Calculated properties

With r²SCAN, we obtain for the (10-10) surface of Zr2Si (P-62m) an electron work function of 3.6 eV. With r²SCAN, we obtain for the (11-22) surface of Hf2CoAl3 (P63/mmc, #194) an electron work function of 4.2 eV. With r²SCAN, we obtain for the (310) surface of Ta3Al (Pm-3n, #223) an electron work function of 4.2 eV. With r²SCAN, we obtain for the (111) surface of ZrRh2Au (P4/mmm) an electron work function of 4.7 eV.